{"formula": "TiTe5", "sg": "P2/m, No. 10", "xc": "r²SCAN+rVV10", "total magnetic moment per atom [μ_B/atom]": 0.00}